| formula | symmetry | system | functional | Zn Bader charge q (ground state) [e] | defect-induced change in the Bader charge on zinc [e] |
|---|---|---|---|---|---|
| zinc-blende ZnSe | F-43m | interstitial H, charge +1, atom: Zn with 3 Se at 2.37 Å, 2.1 Å from the defect | DFT-r2SCAN | 0.76 | -0.04 |